First-principles data

Crystal & Space group & System & Method & Remark & Isotropic ⁶⁷Zn hyperfine coupling a [MHz] & Axial ⁶⁷Zn hyperfine coupling b (A∥ = a + 2b) [MHz] \\
\hline
wurtzite ZnO & P63mc & vacancy of Zn, charge -1, spin 1/2, about Cs symmetry, nucleus: Zn with 4 O at 1.92 to 2.01 Å, 2.01 Å from the atom with the most spin & HSE06 & the isotropic part lacks core polarization & -17.7 & 2.20 \\
IGZO & P2/m & tin-nitrogen pair ($\mathrm{Sn_{Ga}}$–$\mathrm{N_{O}}$), Ga and Zn ordered in rows, charge +1, spin 1/2, on the O site with 2 Ga and 2 Zn at a mean 2.03 Å, about C1 symmetry, nucleus: Zn with 4 O at 1.93 to 2.04 Å, 2.52 Å from the atom with the most spin & PBEsol on HSE06 geometries & the isotropic part lacks core polarization & -14.2 & 3.67 \\